(0 1 1)-oriented Sc₆Ag₅ surface in #71; DFT-r2SCAN; WF 3.24 eV
ε-Ti2N in P42/mnm, (211) surface; DFT-r2SCAN; WF 3.36 eV
(1 0 5)-oriented Ta₂VRe₂ surface in #139; DFT-r2SCAN; WF 4.82 eV
(3 1 1)-oriented Sc₂WB₆ surface in #55; DFT-r2SCAN; WF 4.16 eV